First-principles data

* Zr at the Σ13 (510)[001] symmetric tilt grain boundary in fcc Cu, substituting for Cu 2.1 Å from the boundary plane, one solute atom per 0.98 nm²: r²SCAN (remark: this method missed its lab check) segregation energy from substitutional solution in bulk copper (negative when the solute is bound) -0.43 eV